PET-OMat-S (machine-learned potential) run on MnFePdNi intermetallic (Pmmm) finished: Hill shear modulus = 57.07 GPa, VRH Young's modulus = 141.7 GPa, maximum zone-centre vibrational frequency of the computational cell = 262.7 cm-1, ν (Hill average) = 0.241, v_L (polycrystal) = 4.353 km/s, shear sound speed (polycrystalline) = 2.542 km/s
MACE-MPA-0 (machine-learned potential) run on Mn7Cr intermetallic (I4/mmm) finished: Hill shear modulus = 73.45 GPa, VRH Young's modulus = 172.1 GPa, elastic constant C11 = 218.9 GPa, elastic constant C12 = -23.00 GPa, elastic constant C13 = 63.28 GPa, elastic constant C33 = 141.8 GPa
PET-OMAD-S (machine-learned potential) run on silver indium antimonide Ag3InSb2 (Cmcm) finished: Hill shear modulus = 13.82 GPa, VRH Young's modulus = 38.87 GPa, ν (Hill average) = 0.406, v_L (polycrystal) = 3.241 km/s, shear sound speed (polycrystalline) = 1.288 km/s, Debye characteristic temperature from elastic data = 153.6 K
PBEsol+D3 run on Rb2MgHgF6 (Fm-3m) finished: Hill shear modulus = 25.98 GPa, VRH Young's modulus = 68.85 GPa, elastic constant C11 = 109.8 GPa, elastic constant C12 = 43.54 GPa, elastic constant C44 = 22.07 GPa
r2SCAN+D3(BJ) run on 1T-HfS2 (P-3m1) finished: Hill shear modulus = 27.61 GPa, VRH Young's modulus = 67.17 GPa, elastic constant C11 = 155.4 GPa, elastic constant C12 = 29.30 GPa, elastic constant C13 = 8.12 GPa
PET-OMat-S (machine-learned potential) run on Mg4LaIn3 intermetallic (P4/mmm) finished: Hill shear modulus = 21.13 GPa, VRH Young's modulus = 54.06 GPa, elastic constant C11 = 65.65 GPa, elastic constant C12 = 26.40 GPa, elastic constant C13 = 30.36 GPa, elastic constant C33 = 61.78 GPa
PET-OMat-S (machine-learned potential) run on Ta7Cr (C2/m) finished: Hill shear modulus = 39.00 GPa, VRH Young's modulus = 109.5 GPa, ν (Hill average) = 0.404, v_L (polycrystal) = 3.937 km/s, shear sound speed (polycrystalline) = 1.579 km/s, Debye characteristic temperature from elastic data = 205.1 K
PET-OMat-S (machine-learned potential) run on C1 N2 Nb1 Ti3 (Imm2) finished: Hill shear modulus = 124.4 GPa, VRH Young's modulus = 314.3 GPa, ν (Hill average) = 0.264, v_L (polycrystal) = 8.255 km/s, shear sound speed (polycrystalline) = 4.678 km/s, Debye characteristic temperature from elastic data = 685.3 K
PET-OMat-S (machine-learned potential) run on CaFeC (P4/nmm) finished: Hill shear modulus = 41.83 GPa, VRH Young's modulus = 95.18 GPa, elastic constant C11 = 172.2 GPa, elastic constant C12 = 28.88 GPa, elastic constant C13 = 9.28 GPa, elastic constant C33 = 43.17 GPa
PET-OMat-S (machine-learned potential) run on iron ruthenium silicide FeRu5Si4 (P4/mmm) (remark: not the ground state) finished: Hill shear modulus = 105.3 GPa, VRH Young's modulus = 274.6 GPa, elastic constant C11 = 430.7 GPa, elastic constant C12 = 129.8 GPa, elastic constant C13 = 144.2 GPa, elastic constant C33 = 400.5 GPa
PET-OMat-S (machine-learned potential) run on TiCo3Ni2 intermetallic (Amm2) finished: Hill shear modulus = 65.80 GPa, VRH Young's modulus = 175.5 GPa, ν (Hill average) = 0.334, v_L (polycrystal) = 5.648 km/s, shear sound speed (polycrystalline) = 2.821 km/s, Debye characteristic temperature from elastic data = 418.1 K
PET-MAD-S 1.6 (machine-learned potential) run on lithium magnesium iodide Li2MgI4 (Imma) finished: Hill shear modulus = 13.86 GPa, VRH Young's modulus = 34.29 GPa, maximum zone-centre vibrational frequency of the computational cell = 294.0 cm-1, relative energy E_rel (reference: Cmmm ordering) = 59.66 meV atom⁻¹, ν (Hill average) = 0.237, v_L (polycrystal) = 3.068 km/s
MACE-MPA-0 (machine-learned potential) run on Mg3Zn4STe6 (R3m) finished: Hill shear modulus = 17.58 GPa, VRH Young's modulus = 46.50 GPa, elastic constant C11 = 71.90 GPa, elastic constant C12 = 31.73 GPa, elastic constant C13 = 26.12 GPa, elastic constant C33 = 80.94 GPa
HSE03 run on LaSr3Pd (I4mm) finished: Hill shear modulus = 10.63 GPa, VRH Young's modulus = 26.47 GPa, elastic constant C11 = 34.80 GPa, elastic constant C12 = 11.96 GPa, elastic constant C13 = 9.85 GPa, elastic constant C33 = 25.14 GPa
MACE-MPA-0 (machine-learned potential) run on PtAuIn3 intermetallic (P2/m) finished: Hill shear modulus = 19.82 GPa, VRH Young's modulus = 54.60 GPa, ν (Hill average) = 0.377, v_L (polycrystal) = 3.000 km/s, shear sound speed (polycrystalline) = 1.331 km/s, Debye characteristic temperature from elastic data = 159.9 K
PET-OMat-S (machine-learned potential) run on Y2Fe8SiGe (Immm) finished: Hill shear modulus = 72.87 GPa, VRH Young's modulus = 178.6 GPa, ν (Hill average) = 0.226, v_L (polycrystal) = 5.417 km/s, shear sound speed (polycrystalline) = 3.225 km/s, Debye characteristic temperature from elastic data = 437.7 K
MACE-MPA-0 (machine-learned potential) run on In5 N2 P2 Sb1 (C2) finished: Hill shear modulus = 25.94 GPa, VRH Young's modulus = 69.53 GPa, ν (Hill average) = 0.340, Vickers hardness predicted by an empirical model = 3.917 GPa, v_L (polycrystal) = 4.337 km/s, shear sound speed (polycrystalline) = 2.135 km/s
SevenNet-l3i5 (machine-learned potential) run on CsRuO3 (R-3m) finished: Hill shear modulus = 13.07 GPa, VRH Young's modulus = 34.69 GPa, ν (Hill average) = 0.327, v_L (polycrystal) = 3.077 km/s, shear sound speed (polycrystalline) = 1.561 km/s, Debye characteristic temperature from elastic data = 200.8 K
MACE-MPA-0 (machine-learned potential) run on lead tin telluride Pb7SnTe8 (Fm-3m) finished: Hill shear modulus = 20.40 GPa, VRH Young's modulus = 51.99 GPa, elastic constant C11 = 91.58 GPa, elastic constant C12 = 11.78 GPa, elastic constant C44 = 12.56 GPa, ν (Hill average) = 0.274
GGA-PBEsol run on rock-salt scandium phosphide (Fm-3m) finished: Hill shear modulus = 66.55 GPa, VRH Young's modulus = 164.7 GPa, elastic constant C11 = 242.5 GPa, elastic constant C12 = 35.48 GPa, elastic constant C44 = 49.14 GPa, ν (Hill average) = 0.237
GGA-PBEsol run on TiPtPb (F-43m), on the lattice of HfPtPb finished: Hill shear modulus = 40.36 GPa, VRH Young's modulus = 106.5 GPa, elastic constant C11 = 145.1 GPa, elastic constant C12 = 74.41 GPa, elastic constant C44 = 44.10 GPa, ν (Hill average) = 0.319
PET-OMat-S (machine-learned potential) run on MnPtPd2 intermetallic (P4/mmm) finished: Hill shear modulus = 57.24 GPa, VRH Young's modulus = 152.7 GPa, elastic constant C11 = 194.8 GPa, elastic constant C12 = 132.0 GPa, elastic constant C13 = 131.9 GPa, elastic constant C33 = 195.3 GPa
PET-OMat-S (machine-learned potential) run on TiRu6Al intermetallic (Pmm2) finished: Hill shear modulus = 52.73 GPa, VRH Young's modulus = 146.5 GPa, ν (Hill average) = 0.389, v_L (polycrystal) = 5.377 km/s, shear sound speed (polycrystalline) = 2.293 km/s, Debye characteristic temperature from elastic data = 319.4 K
SevenNet-0 (machine-learned potential) run on C3 Ge4 Si6 Zr1 (Cm) (remark: doubtful: it relaxed to a cell whose proportions differ from the given one's by over 8%) finished: Hill shear modulus = 27.68 GPa, VRH Young's modulus = 76.61 GPa, ν (Hill average) = 0.384, v_L (polycrystal) = 5.631 km/s, shear sound speed (polycrystalline) = 2.446 km/s, Debye characteristic temperature from elastic data = 333.3 K
Stillinger-Weber (force field) run on ZnHg4Se2Te3 (I-4m2) finished: Hill shear modulus = 16.63 GPa, VRH Young's modulus = 44.67 GPa, elastic constant C11 = 72.26 GPa, elastic constant C12 = 31.39 GPa, elastic constant C13 = 38.69 GPa, elastic constant C33 = 64.32 GPa
MACE-MPA-0 (machine-learned potential) run on IrNi2Cu2 intermetallic (Imm2) finished: Hill shear modulus = 74.83 GPa, VRH Young's modulus = 197.5 GPa, ν (Hill average) = 0.319, v_L (polycrystal) = 4.860 km/s, shear sound speed (polycrystalline) = 2.504 km/s, Debye characteristic temperature from elastic data = 363.1 K
MACE-MPA-0 (machine-learned potential) run on Hf6CSb (R-3) finished: Hill shear modulus = 55.77 GPa, VRH Young's modulus = 145.8 GPa, elastic constant C11 = 208.9 GPa, elastic constant C12 = 89.04 GPa, elastic constant C13 = 78.76 GPa, elastic constant C33 = 224.8 GPa
MACE-MPA-0 (machine-learned potential) run on MoFe5 intermetallic (P-62m) finished: Hill shear modulus = 17.03 GPa, VRH Young's modulus = 48.20 GPa, elastic constant C11 = 149.0 GPa, elastic constant C12 = 143.4 GPa, elastic constant C13 = 30.06 GPa, elastic constant C33 = 168.2 GPa
rVV10 run on C9H6FNO3Te (P-1) finished: Hill shear modulus = 6.57 GPa, VRH Young's modulus = 17.29 GPa, ν (Hill average) = 0.316
GGA-PBEsol run on cubic calcium metasilicate perovskite finished: Hill shear modulus = 162.8 GPa, VRH Young's modulus = 395.6 GPa, elastic constant C11 = 378.3 GPa, elastic constant C12 = 158.1 GPa, elastic constant C44 = 211.6 GPa
PET-OMat-S (machine-learned potential) run on titanium hafnium vanadium nitride Ti2HfVN4 (R3m) finished: Hill shear modulus = 145.4 GPa, VRH Young's modulus = 365.4 GPa, elastic constant C11 = 426.4 GPa, elastic constant C12 = 141.6 GPa, elastic constant C13 = 175.0 GPa, elastic constant C33 = 418.3 GPa
PET-OMat-S (machine-learned potential) run on ZrCo5 intermetallic (F-43m) finished: Hill shear modulus = 58.06 GPa, VRH Young's modulus = 155.3 GPa, elastic constant C11 = 225.4 GPa, elastic constant C12 = 126.1 GPa, elastic constant C44 = 64.44 GPa, ν (Hill average) = 0.337